DFT results

Compound & System & Theory & Remark & Result \\
\hline
adsorbed H$_2$O on the hydroxylated ($\bar{1}$11) surface of monoclinic HfO$_2$, with 2.3 terminal and 2.3 bridging OH groups per nm² & non-dissociative adsorption, θ = 0.76 nm⁻² & r²SCAN+rVV10 & - & net Bader charge on the adsorbate 0.01 e; vacuum level shift on adsorption -0.16 eV \\
adsorbed CH on Ru(0001) with preadsorbed O at 3.9 atoms/nm² & 1.02 nm² surface supercell & rev-vdW-DF2 & - & net Bader charge on the adsorbate -0.41 e; work function change on adsorption -0.09 eV; highest harmonic wavenumber of the adsorbate 2979 cm-1 \\
Ta(NH$_2$)I$_3$(ads) on nitrogen-terminated ε-TaN(10$\bar{1}$1) & - & rev-vdW-DF2 & some starts fell apart, so it may be short-lived & net Bader charge on the adsorbate -0.55 e; work function change on adsorption (one adsorbate per 1.12 nm²) -0.14 eV; highest harmonic wavenumber of the adsorbate 3427 cm-1 \\
adsorbed SiH$_2$F on the Si-terminated (011) surface of MnP-type RhSi (axis convention b < a < c) & - & rev-vdW-DF2 & some starts fell apart, so it may be short-lived & net Bader charge on the adsorbate 0.22 e; work function change on adsorption (one adsorbate per 1.58 nm²) 0.08 eV; highest harmonic wavenumber of the adsorbate 2063 cm-1 \\
SiH2(NHtBu)2 adsorbed on TiN(111), with a full layer of O in the places of the next N, and H on one O in three & coverage 0.62 per nm², intact & r²SCAN+rVV10 & an idealized termination & net Bader charge on the adsorbate 0.10 e; work function change on adsorption -0.15 eV \\
SiH$_3$(NiPr$_2$) adsorption on Ge(100)-2×1 with a single H on each atom of every dimer & non-dissociative adsorption, θ = 0.78 nm⁻² & r²SCAN+rVV10 & - & net Bader charge on the adsorbate -0.01 e; vacuum level shift on adsorption -0.11 eV \\
CH$_3$C(CH$_2$)(CH$_3$)N on the Si-precovered (16.9 atoms nm⁻²), Si-terminated tetragonal MoSi$_2$(112) surface & 1.24 nm² surface supercell & rev-vdW-DF2 & the surface itself rearranges; the layer rearranges into a lower form than its reference & net Bader charge on the adsorbate -2.04 e; work function change on adsorption -0.69 eV; highest harmonic wavenumber of the adsorbate 3013 cm-1 \\
atomic P adsorbed on Si-terminated C54-TiSi2(111) & - & rev-vdW-DF2 & - & net Bader charge on the adsorbate -1.16 e; work function change on adsorption (one adsorbate per 1.36 nm²) 0.09 eV; highest harmonic wavenumber of the adsorbate 303 cm-1 \\
EtSH adsorbed on bare β-Si3N4(0001) & non-dissociative adsorption, θ = 0.67 nm⁻² & r²SCAN+rVV10 & the surface is metastable, as it has a lower form; at best metastable, as a reacted form is lower in r2SCAN+rVV10 & net Bader charge on the adsorbate 0.05 e; vacuum level shift on adsorption -0.86 eV \\
AlMe2Cl adsorbed on bare monoclinic WO3(001) & non-dissociative adsorption, θ = 0.92 nm⁻² & r²SCAN+rVV10 & at best metastable, as a reacted form is lower in r2SCAN+rVV10 & net Bader charge on the adsorbate 0.17 e; vacuum level shift on adsorption 0.07 eV \\
Ir(C$_2$H$_5$)(CO)$_3$ on Ir(111) & - & rev-vdW-DF2 & a ligand is bound by another atom than usual; some starts fell apart, so it may be short-lived & net Bader charge on the adsorbate -0.48 e; work function change on adsorption (one adsorbate per 1.03 nm²) -0.36 eV; highest harmonic wavenumber of the adsorbate 3027 cm-1 \\
MoCl5 adsorbed on hydroxylated monoclinic ZrO2(-111), with 4.5 bridging OH per nm² & coverage 0.75 per nm², intact & r²SCAN+rVV10 & a bond of the surface opens & net Bader charge on the adsorbate -0.60 e; vacuum level shift on adsorption 1.08 eV; magnitude of the adsorbate's Hirshfeld spin moment 1.03 μB \\
phenol adsorbed on bare anatase TiO2(101) & non-dissociative adsorption, θ = 0.86 nm⁻² & r²SCAN+rVV10 & - & net Bader charge on the adsorbate 0.07 e; vacuum level shift on adsorption -0.47 eV \\
Zr(NEtMe)4 adsorbed on α-quartz SiO2(0001) with 9.7 geminal silanols per nm² & non-dissociative adsorption, θ = 0.70 nm⁻² & r²SCAN+rVV10 & at best metastable, as a reacted form is lower in r2SCAN+rVV10 & net Bader charge on the adsorbate 0.03 e; vacuum level shift on adsorption -0.03 eV \\
adsorbed cyclo-C(CH$_2$CH$_3$)(O)CHCCHCH on the (211) surface of rhodium & - & rev-vdW-DF2 & - & net Bader charge on the adsorbate -0.78 e; work function change on adsorption (one adsorbate per 1.07 nm²) -0.64 eV; highest harmonic wavenumber of the adsorbate 3033 cm-1 \\
CH$_4$ on an otherwise clean Ni(111) surface & non-dissociative adsorption, θ = 1.20 nm⁻² & r²SCAN+rVV10 & - & net Bader charge on the adsorbate -0.02 e; work function change on adsorption -0.18 eV; magnitude of the adsorbate's Hirshfeld spin moment 0.00 μB \\
AlFI adsorbed on Al-terminated Al3Ti(110) & - & rev-vdW-DF2 & - & net Bader charge on the adsorbate -0.73 e; work function change on adsorption (one adsorbate per 1.4 nm²) 0.26 eV; highest harmonic wavenumber of the adsorbate 480 cm-1 \\
atomic F adsorbed on amorphous Si2N2O with 1.7 NH2, 3.4 OH and 3.4 NH per nm² & at an adsorbate coverage of 0.85 per square nanometre & r²SCAN+rVV10 & one small patch, and a learned potential made the glass; the surface is metastable, as it has a lower form; a bond of the surface opens & net Bader charge on the adsorbate -0.88 e; vacuum level shift on adsorption 0.18 eV; magnitude of the adsorbate's Hirshfeld spin moment 0.00 μB \\
SiH2(NMe2)2 adsorbed on bare Co(0001) & non-dissociative adsorption, θ = 1.19 nm⁻² & r²SCAN+rVV10 & at best metastable, as a reacted form is lower in r2SCAN+rVV10 & net Bader charge on the adsorbate -0.09 e; work function change on adsorption -1.41 eV; magnitude of the adsorbate's Hirshfeld spin moment 0.07 μB \\
CH3CCHCCH adsorbed on Al/Ir-terminated IrAl(110) & - & rev-vdW-DF2 & - & net Bader charge on the adsorbate -1.07 e; work function change on adsorption (one adsorbate per 1.02 nm²) -0.88 eV; highest harmonic wavenumber of the adsorbate 3007 cm-1 \\
CH3CH2C(O)CHCHCHCHCH adsorbed on Mo(110) & - & rev-vdW-DF2 & - & net Bader charge on the adsorbate -2.10 e; work function change on adsorption (one adsorbate per 1.12 nm²) -0.70 eV; highest harmonic wavenumber of the adsorbate 3046 cm-1 \\
HexSH adsorbed on Si0.5Ge0.5(100)-(2×1), with one H on each dimer atom & non-dissociative adsorption, θ = 0.82 nm⁻² & r²SCAN+rVV10 & one random arrangement of the alloy & net Bader charge on the adsorbate -0.02 e; vacuum level shift on adsorption -0.14 eV \\
acetic acid adsorbed on bare amorphous InGaZnO4 & non-dissociative adsorption, θ = 0.86 nm⁻² & r²SCAN+rVV10 & one small patch, and a learned potential made the glass; at best metastable, as a reacted form is lower in r2SCAN+rVV10 & net Bader charge on the adsorbate 0.00 e; vacuum level shift on adsorption -0.52 eV \\
CH3NH adsorbed on W(110) & - & rev-vdW-DF2 & - & net Bader charge on the adsorbate -0.51 e; work function change on adsorption (one adsorbate per 1.14 nm²) -0.49 eV; highest harmonic wavenumber of the adsorbate 3319 cm-1 \\